DFT results

Calculations on ordered Sn$_{0.5}$Ge$_{0.5}$S$_{0.5}$Se$_{0.5}$ (Pm) (shear strain of +0.75% between the [100] and [001] directions) with HLE16 yield a hole conductivity effective mass (directional harmonic mean) of 0.842 m0.